First-principles data

[PBE+D3] Ga2In2SSe3 [P3m1], Pb atom occupying an In lattice site (next to 1 Ga and 3 S), Pb doping level: 12.5% (remark: doubtful: the moment doesn't fit the electron count, so bands are partly filled on this k-mesh): net spin magnetization integrated over the cell = 0.707 μ_B, maximum spin magnetic moment on a single atom = 0.167 μ_B
[PBEsol+D3(BJ)] Na2HF [P4/mmm], (110) surface, 9.4 Å film: CBM depth below vacuum = 0.69 eV
[PBE] ZnMg2, slab model of the (001) surface, slab thickness of about 14 Å: mean density of states in a window of roughly ±0.2 eV centred on EF = 0.360 states/eV per atom
[PBEsol] B2 ScRu [Pm-3m], (110) surface, 13.6 Å film (remark: doubtful: it includes the strain energy of another functional's geometry): surface energy σ = 2.20 J m-2
[r2SCAN] Al2Y3 [P42/mnm], (100)-oriented surface, 12.4 Å slab: theoretical VBM–CBM gap = 0.00 eV
[PBE+D3(BJ)] SnGeSiN4 [P21/m], (010)-oriented surface, 7.8 Å slab: valence band maximum below the vacuum level = 5.52 eV
[LDA] InAlGaScO6 [R3], Pb atom occupying a Sc lattice site, substitution level 1/4: theoretical width of the largest electronic gap close to EF = 1.512 eV, theoretical E_LUMO − E_HOMO = 0.000 eV
[LDA] PtMo, slab model of the (001) surface, t_film ≈ 10 Å, surface ∥ parent {10-10}_hex, Ir replacing the outermost Pt: workfunction = 5.37 eV
[PBE+D3(BJ)] ordered Ge1.5Si1.5N4 [Pm], S atom occupying a N lattice site (site 7 of 8), substitution level 1/16: theoretical width of the largest electronic gap close to EF = 2.491 eV, theoretical E_LUMO − E_HOMO = 0.000 eV
[HSE06@PBE] Li2TaNbO6 [Amm2], (010) surface, 13.1 Å film: theoretical VBM–CBM gap = 5.39 eV
[PBE] MoHfN2 [P-6m2], vanadium atom occupying a Mo lattice site, V doping level: 25%: mean density of states in a window of roughly ±0.4 eV centred on EF = 0.538 states/eV per atom
[PBEsol] GaCoNa2O4 [C2/m]: a-axis lattice constant = 10.61 Å, b-axis length = 2.939 Å, c lattice constant = 5.080 Å, density = 5.066 g/cm^3, mean distance to the closest neighbouring atom = 2.044 Å, ∠(a, c) of the conventional cell = 99.01 degrees